First-principles data

## gaseous CuHF, name: fluorohydridocopper
ωB97X-D3(BJ) results
ω_1 (harmonic, 4 modes in ascending order): 474 1/cm
ω_2 (harmonic, 4 modes in ascending order): 478 1/cm
ω_3 (harmonic, 4 modes in ascending order): 634 1/cm
ω_4 (harmonic, 4 modes in ascending order): 2012 1/cm